Calculated properties

| compound | space group | case | method | result |
|---|---|---|---|---|
| Ir2CoCuAl2 | P4mm | - | PET-OMat-S (machine-learned potential) | lowest optical phonon at the zone centre (negative if imaginary) 56.92 cm⁻¹ |
| Zn2AlPN4 | I-4 | - | DFT (PBEsol) | bulk modulus 199 GPa |
| AgZnGaS3 | Cm | biaxial ε∥ = -2%, (001) plane | HLE17 | electron effective mass 0.25 electron masses |
| C10H4Cl2N2S | P-1 | at 6 GPa | B1WC | calculated smallest direct gap 1.940 eV |